{"compound": "tetradecafluoropentacene (C22F14)", "space_group": "P2_1/c", "system": "-3% (010) biaxial strain", "method": "rVV10", "electron effective mass [mₑ]": 2.33}